Simulation summary

At the MACE-MPA-0 (machine-learned potential) level, Zr3Ge3N8 (space group Imm2) (+2% uniaxial strain along [001]) shows an E(ε) − E(0) of 1.519 meV atom⁻¹ and an axial stress under uniaxial loading (tensile positive) of 1.748 GPa. At the PW91 level, an isolated sheet of GeSb₂SeTe₃ (-1.2% biaxial strain in its plane) (remark: doubtful) shows an electron affinity of 4.40 eV.